DFT results

Q: What does HSE06 give for a neutral gallium self-interstitial (Ga_i) in Au3GaAl2 (P21/m) (supercell of 24 atoms)?
A: The DOS within ~0.4 eV of EF is 0.183 states/eV per atom.